DFT results

With DFT (r2SCAN), we obtain for C at an interstitial site in orthorhombic Pd₃₈Zn₆As (No. 38) a C binding energy (one added atom) of -0.03 eV, a relaxation volume of one C interstitial of 5.5 Å^3 and a change in total magnetization of the cell upon insertion of one C atom of -6.98 Bohr magnetons.

Calculations on C at an interstitial site in tetragonal ErPt₅Al₂ (No. 139) with DFT (r2SCAN) (remark: 4f moments left out) yield a C binding energy (one added atom) of -3.63 eV, a relaxation volume of one C interstitial of 11.8 Å^3 and a change in total magnetization of the cell upon insertion of one C atom of 0.00 Bohr magnetons.

Calculations on C at an interstitial site in rhombohedral Er₃Pt₄ (No. 148) with DFT (r2SCAN) (remark: 4f moments left out) yield a C binding energy (one added atom) of -1.75 eV, a relaxation volume of one C interstitial of 8.5 Å^3 and a change in total magnetization of the cell upon insertion of one C atom of 0.00 Bohr magnetons.

Calculations on C at an interstitial site in monoclinic ordered NiGe₀.₅Si₀.₅ (No. 11) with DFT (PBEsol) yield a C binding energy (one added atom) of -3.17 eV, a relaxation volume of one C interstitial of 9.8 Å^3 and a change in total magnetization of the cell upon insertion of one C atom of 0.00 Bohr magnetons.

With DFT (r2SCAN), we obtain for C at an interstitial site in rhombohedral Ni₃Si₂ (No. 166) a C binding energy (one added atom) of -2.66 eV, a relaxation volume of one C interstitial of 13.0 Å^3 and a change in total magnetization of the cell upon insertion of one C atom of 0.00 Bohr magnetons.

Calculations on interstitial C in Ni3In2Ge (P6/mmm) with DFT (r2SCAN) yield a C binding energy (one added atom) of -2.69 eV, a relaxation volume of one C interstitial of 15.1 Å^3 and a change in total magnetization of the cell upon insertion of one C atom of -3.95 Bohr magnetons.

Calculations on C at an interstitial site in trigonal Ho₆Ni₁₃Ga₃ (No. 164) with DFT (r2SCAN) (remark: 4f moments left out) yield a C binding energy (one added atom) of -0.28 eV, a relaxation volume of one C interstitial of 10.0 Å^3 and a change in total magnetization of the cell upon insertion of one C atom of 0.00 Bohr magnetons.

With DFT (r2SCAN), we obtain for C at an interstitial site in trigonal PdPt₅ (No. 164) a C binding energy (one added atom) of -0.53 eV, a relaxation volume of one C interstitial of 7.4 Å^3 and a change in total magnetization of the cell upon insertion of one C atom of -3.54 Bohr magnetons.

Calculations on C at an interstitial site in cubic Sc₆Ni₁₆Ge₇ (No. 225) with DFT (r2SCAN) yield a C binding energy (one added atom) of 0.73 eV, a relaxation volume of one C interstitial of -0.9 Å^3 and a change in total magnetization of the cell upon insertion of one C atom of -1.65 Bohr magnetons.

With DFT (r2SCAN), we obtain for C at an interstitial site in orthorhombic ScHf₅Pd₁₆Si₇ (No. 25) a C binding energy (one added atom) of 1.74 eV, a relaxation volume of one C interstitial of -0.2 Å^3 and a change in total magnetization of the cell upon insertion of one C atom of 0.00 Bohr magnetons.